Q: What does PBE0@PBE give for NbAlN₂Br₂ (space group Pm) ((100)-plane biaxial strain: +1%)?
A: The calculated smallest direct gap is 3.957 eV.

Task: estimate the DFT (PBEsol) result for AlNiF₅ (space group Immm).
Answer: largest spin moment on one atom 1.651 μB

Q: What does DFT (PBEsol) give for B1 HfN ((001)-plane biaxial strain: -1%)?
A: The density is 14.36 g/cm³, the mean distance to the nearest neighbour is 2.223 Å, the shortest distance from N to its first shell of neighbours is 2.223 Å, the longest distance from N to its first shell of neighbours is 2.253 Å and the strain normal to the (001) plane is 0.335 %.
In the lab, unstrained HfN (Fm-3m) shows a density of 14 g/cm³ (theoretical density).

Task: estimate the GLLB-SC result for Mo₄WS₁₀ (space group Cm) ((100)-plane biaxial strain: +3%) (remark: doubtful).
Answer: mean electron mass 0.58 m_e

Q: What does PET-OMat-S (machine-learned potential) give for Au₃Sn (space group I4/mmm)?
A: The lowest optical phonon at the zone centre (negative if imaginary) is 47.86 cm⁻¹.

Task: estimate the DFT (PBE) result for In₃La (space group Pm3̄m).
Answer: volume 27.6 Å³/atom

Q: What does DFT (PBEsol) give for NbHfSrPbO₆ (space group F4̄3m) ((001)-plane biaxial strain: -1%)?
A: The density of states within about 0.2 eV of the Fermi level is 0.328 states/eV per atom, the energy relative to the unstrained cell is 3.761 meV/atom and the mean in-plane stress, positive in tension is -4.302 GPa.

Q: What does DFT (PBEsol) give for Ru2Co (space group Fmmm)?
A: The density is 11.21 g/cm³, the mean distance to the nearest neighbour is 2.515 Å, the lattice constant a is 2.693 Å, the lattice constant b is 4.420 Å, the lattice constant c is 13.00 Å and the mean distance from the Ru site to its 8 nearest neighbours is 2.578 Å.